Simulation summary

LuY2CuO6 in P-1 by r2SCAN → net magnetization 0.00 Bohr magnetons per atom